Calculated properties

According to r2SCAN, Mg substituting for Ir in amorphous Ir₄₅Ta₅₅ (averaged over the different sites) (remark: not checked against measurements; a learned potential made the glass; only 2 sites gave a value) has a substitution energy relative to bulk Mg and bulk Ir of 1.31 eV.
At the BEEF-vdW on rescaled rev-vdW-DF2 geometries level, Ir in place of one Rh atom 0.8 Å below the Si-terminated MnP-type RhSi(011) surface (axes b < a < c) (remark: the same calculation in rev-vdW-DF2 missed its lab check on pure metals) shows an E_f(Ir_Rh) with respect to solid Ir and Rh of 0.24 eV and a solute segregation energy (zero at the corresponding site 3.3 Å deep, negative where this site is more stable) of 0.02 eV.
According to r²SCAN+rVV10 on rescaled rev-vdW-DF2 geometries, one Rh atom in Mo(111) (substitutional site, top surface layer) (remark: the same calculation in rev-vdW-DF2 missed its lab check on pure metals) has an E_f(Rh_Mo) with respect to solid Rh and Mo of -0.60 eV and a solute segregation energy (zero at the corresponding site 5.2 Å deep, negative where this site is more stable) of -1.31 eV.
At the BEEF-vdW on rescaled rev-vdW-DF2 geometries level, W substituting for one Ti atom 1.0 Å beneath the Si-terminated (021) surface of C49-TiSi₂ (a<c<b cell choice) (remark: the same calculation in rev-vdW-DF2 missed its lab check on pure metals; the real surface would probably be partly covered by its own adatoms) shows an E_f(W_Ti) with respect to solid W and Ti of 1.09 eV and a solute segregation energy (zero at the corresponding site 4.5 Å deep, negative where this site is more stable) of -0.38 eV.
At the RPBE on rescaled rev-vdW-DF2 geometries level, one Nb atom filling a single Ru vacancy 4.2 Å beneath the Al/Ru-terminated (110) facet of RuAl (remark: the same calculation in rev-vdW-DF2 missed its lab check on pure metals) shows an E_f(Nb_Ru) with respect to solid Nb and Ru of 0.50 eV.
At the BEEF-vdW on rescaled rev-vdW-DF2 geometries level, hydrogen replacing one molybdenum atom 1.7 Å beneath the silicon-terminated (10-11) face of hexagonal MoSi₂ (H off-centre in the vacancy, vacancy formation energy included) (remark: the same calculation in rev-vdW-DF2 missed its lab check on pure metals; metastable, as the impurity lies lower away from the site) shows a ΔE_sub for H replacing Mo, gas-phase ½ H₂ and solid Mo references of 2.70 eV and a solute segregation energy (zero at the corresponding site 4.6 Å deep, negative where this site is more stable) of -1.08 eV.
At the BEEF-vdW on rescaled rev-vdW-DF2 geometries level, a single Sb_Ti substitution 4.2 Å below the (100) surface of TiN (remark: the same calculation in rev-vdW-DF2 missed its lab check on pure metals) shows an E_form(Sb_Ti) with respect to SbH₃(g) − 3/2 H₂(g) and solid Ti of 6.53 eV.
At the RPBE on r²SCAN geometries level, Zr substituting for W in amorphous W₃₉Si₂₃N₃₈ (averaged over the different sites) (remark: not checked against measurements; a learned potential made the glass) shows a substitution energy relative to bulk Zr and bulk W of -1.83 eV.